Computed values

## hexagonal Sc<sub>3</sub>GaO in P6<sub>3</sub>/mmc, No. 194
HSE06 results
density of states within about 0.2 eV of the Fermi level: 0.791 states/eV per atom

## tetragonal AgCu<sub>4</sub>Zn<sub>5</sub> in P4/mmm, No. 123
optB88-vdW results
density of states within about 0.2 eV of the Fermi level: 0.251 states/eV per atom

## Ni<sub>2</sub>CuSb, (110) film, ≈10 Å thick, Cu → Ag substitution at the outermost Cu sites
HSE06 results
density of states within about 0.2 eV of the Fermi level: 0.371 states/eV per atom

## RaCrS2, (001) film, about 9 Å thick (on the ordered crystal's own axes), with Te for the outermost S
r2SCAN results
density of states within about 0.2 eV of the Fermi level: 0.156 states/eV per atom
spin polarisation near the Fermi level: 100 %
largest spin moment on one atom: 3.545 μB

## tetragonal VMo<sub>4</sub>GeSi<sub>2</sub> in I4/mcm, No. 140, (101) facet, 6.5 Å thick
BLYP results
density of states within about 0.2 eV of the Fermi level: 0.812 states/eV per atom

## tetragonal NbWMo<sub>3</sub> in I4mm, No. 107, (100) facet, 9.5 Å thick
PBEsol results
density of states within about 0.2 eV of the Fermi level: 0.978 states/eV per atom

## hexagonal Mg<sub>4</sub>Pt<sub>2</sub>InAl in P-6m2, No. 187, (11-20) facet, 11.2 Å thick
HSE06 results
density of states within about 0.2 eV of the Fermi level: 0.404 states/eV per atom

## rhombohedral CoPdNi<sub>3</sub> in R3m, No. 160, (11-20) facet, 6.3 Å thick
r2SCAN results
density of states within about 0.2 eV of the Fermi level: 1.026 states/eV per atom
spin polarisation near the Fermi level: -67.02 %
largest spin moment on one atom: 2.128 μB

## tetragonal ordered LaGa<sub>0.8</sub>Al<sub>0.2</sub> in P4/mmm, No. 123, (110) facet, 10.5 Å thick
r2SCAN results
density of states within about 0.2 eV of the Fermi level: 0.634 states/eV per atom

## Rh<sub>5</sub>Ge<sub>3</sub>, (100) film, ≈14 Å thick, Rh → Pt substitution at the outermost Rh sites
PBEsol results
density of states within about 0.2 eV of the Fermi level: 0.624 states/eV per atom

## rhombohedral Ti<sub>2</sub>W<sub>3</sub> in R-3m, No. 166
PBEsol results
density of states within about 0.2 eV of the Fermi level: 1.123 states/eV per atom

## SnSi3CGe3 in Amm2, (010) surface, 12.3 Å film
r2SCAN results
density of states within about 0.2 eV of the Fermi level: 0.256 states/eV per atom

## tetragonal YCo<sub>2</sub>Ga<sub>2</sub> in P4/nmm, No. 129, (100) facet, 4.0 Å thick
PBEsol results
density of states within about 0.2 eV of the Fermi level: 0.921 states/eV per atom

## tetragonal Sc<sub>4</sub>AsSe<sub>4</sub> in I4/m, No. 87, (110) facet, 6.0 Å thick
GAM results
density of states within about 0.2 eV of the Fermi level: 0.716 states/eV per atom

## Mn<sub>2</sub>ZnC, (11-20) film, ≈8-Å-thick layer with the outermost Mn substituted by Cu, indices in the ordered crystal's lattice basis
PBEsol results
density of states within about 0.2 eV of the Fermi level: 0.560 states/eV per atom
spin polarisation near the Fermi level: -7.03 %
largest spin moment on one atom: 1.735 μB

## rhombohedral TiV<sub>2</sub>C<sub>2</sub> in R-3m, No. 166, (11-20) facet, 5.9 Å thick
r2SCAN results
density of states within about 0.2 eV of the Fermi level: 0.553 states/eV per atom

## NiAu in P4/nmm
PBEsol results
density of states within about 0.2 eV of the Fermi level: 1.070 states/eV per atom
mean Fermi velocity: 2.671 10⁵ m/s
spin polarisation near the Fermi level: -59.47 %
magnetocrystalline anisotropy per volume (positive for an easy axis): 1.396 MJ/m³
orbital moment of the most magnetic element: 0.049 μB

## orthorhombic NbRuP in Pnma, No. 62, (001) facet, 10.7 Å thick
HSE06 results
density of states within about 0.2 eV of the Fermi level: 0.351 states/eV per atom

## CrIr2Rh in I-4m2
PBEsol results
density of states within about 0.2 eV of the Fermi level: 0.912 states/eV per atom
mean Fermi velocity: 4.386 10⁵ m/s
spin polarisation near the Fermi level: 22.37 %
shear modulus (Hill average): 207.4 GPa
Young's modulus (Hill average): 512.8 GPa
elastic constant C11: 519.6 GPa

## tetragonal ordered Mg<sub>0.5</sub>Zn<sub>0.5</sub>Hf<sub>2</sub> in P4/mmm, No. 123, (110) facet, 8.9 Å thick
HSEsol results
density of states within about 0.2 eV of the Fermi level: 0.722 states/eV per atom

## orthorhombic VPt<sub>2</sub>Pd<sub>6</sub> in Fmmm, No. 69, (100) facet, 5.8 Å thick
MS-PBEl results
density of states within about 0.2 eV of the Fermi level: 0.984 states/eV per atom

## orthorhombic Pt<sub>3</sub>Ni<sub>4</sub> in Immm, No. 71, (010) facet, 7.1 Å thick
PBEsol results
density of states within about 0.2 eV of the Fermi level: 1.652 states/eV per atom
spin polarisation near the Fermi level: -55.16 %
largest spin moment on one atom: 0.796 μB

## tetragonal TaPd<sub>2</sub>Cu in I4/mmm, No. 139, (100) facet, 7.7 Å thick
HSE06 results
density of states within about 0.2 eV of the Fermi level: 0.480 states/eV per atom

## tetragonal RhCo<sub>4</sub>Ga<sub>5</sub> in P4/mmm, No. 123, (110) facet, 8.2 Å thick
LDA results
density of states within about 0.2 eV of the Fermi level: 0.703 states/eV per atom
largest spin moment on one atom: 0.005 μB